{"compound": "low-density a-InGaZnO4 model with ρ = 5.24 g·cm⁻³", "system": "O atom (bonded to 2 In and 1 Zn; 3.02 Å from the defect) at an O vacancy holding two H (charge 0; as two H on metals; the missing O was bonded to 2 Ga and 1 Zn; nearest metals Ga at 1.9 Å, Zn at 2.1 Å, Ga at 2.2 Å, In at 3.4 Å and Ga at 3.7 Å)", "method": "r2SCAN", "remark": "not checked against measurements; a learned potential made the glass; with the core hole its sign may differ", "initial-state O 1s binding-energy shift (relative to its element's mean in the defect-free film) [eV]": -0.59, "initial-state O 1s binding-energy shift (relative to the same atom without the defect) [eV]": 0.03}
{"compound": "a-SiO2 (4.1 OH/nm²)", "system": "reaction Ru(tmm)(CO)3 → Ru(tmm)(CO)2* + CO (Ru(tmm)(CO)3 = tricarbonyl(trimethylenemethane)ruthenium) at a full inhibitor layer of (tert-butyl)(dimethylamino)dimethylsilane (bound by SiMe2(tBu)(NMe2) + H* → SiC6H15* + C2H7N; 2.1 per nm²), less one molecule per cell,, 1.45 nm² cell", "method": "rev-vdW-DF2//r²SCAN+rVV10", "remark": "not checked against measurements; one patch of a glass that a learned potential made; the slab has a lower form", "transition-state energy (relative to the separated reactants) [eV]": 1.27, "activation barrier (from the adsorbed state) [eV]": 1.83, "shift of the transition-state energy by the inhibitor (inhibited less uninhibited surface, each at its best site) [eV]": 0.19, "reaction energy (from the separated reactants to the adsorbed products) [eV]": 1.10, "reaction energy (from the separated reactants to the separated products) [eV]": 1.27}